tetragonal EuRhAl₄Si₂ [P4/mmm] | r2SCAN meta-GGA | log moment slope with log volume -0.04 | hydrostatic bulk modulus 99.0 GPa
Ca2Rh2Al3 [C2/m] | r2SCAN meta-GGA | interband ε2 (3 eV) 9.7 | interband ε2 (5 eV) 4.2